First-principles data

Within LDA, Li3Zn intermetallic (Fm-3m) is found to have a volume of 14.9 A^3/atom.
Ag3ClI2 (Imm2) was studied in PBEsol, where its D_calc equals 5.498 g/cc, its mean nearest-neighbour (NN) spacing equals 2.648 angstrom, its lattice constant a equals 4.471 angstrom, its length of lattice vector b equals 13.41 angstrom, its cell parameter along the c axis equals 6.174 angstrom and its average distance from the Ag site to its first coordination shell equals 2.585 angstrom.
B7N3P3As (Imm2) (at 8 GPa) was studied in PBEsol, where its volume equals 8.9 A^3/atom.
Within PBEsol, CoPtNi (P3m1) (+3% biaxial strain in the (11-20) plane) is found to have a density of states within about 0.2 eV of the Fermi energy of 1.239 states/eV per atom, an average band velocity magnitude at EF of 3.120 10⁵ m/s, a spin polarisation near the Fermi level of -71.17 %, a largest local magnetic moment (spin contribution) of 1.860 μB and an average in-plane stress (tensile positive) of 12.56 GPa.
Within r²SCAN, Al2B2N3As (R3m) is found to have a ΔHf of -0.80 eV per atom.
Cd3SiO (Imma) was studied in MACE-MPA-0 (machine-learned potential), where its ΔHf equals -0.16 eV per atom.
Within PBEsol, the lanthanum nickel oxide LaNiO2 (P4/mmm) is found to have a ΔHf of -2.23 eV per atom.
the indium tungsten oxide In2W3O12 (Pbcn) (+1.5% (001) biaxial strain) was studied in PBEsol, where its calculated band gap equals 4.39 eV.